Simulation summary

Crystal	Space group	Functional	Remark	Electron band mass [m0]
Rb<sub>2</sub>SrCd<sub>2</sub>O<sub>4</sub> (rubidium strontium cadmium oxide)	C2/m, no. 12	DFT-r2SCAN	-	0.43
Mg<sub>6</sub>SSe<sub>5</sub>	C2/m, no. 12	DFT-PBEsol	doubtful	0.29